{"formula": "monoclinic ZrO2", "case": "N interstitial (N(i)), overall spin moment 0 μB when the defect charge is +1, 1 μB when it is 0, metastable arrangement when it is +1", "xc": "DD-r²SCAN", "remark": "a lower electronic state was found; one charge is never the lowest (negative U); one vibration describes it poorly; the host also self-traps holes; such values missed their lab check", "0 K emission peak width (FWHM) for capture of a VBM hole by the 0 charge state [eV]": 0.43}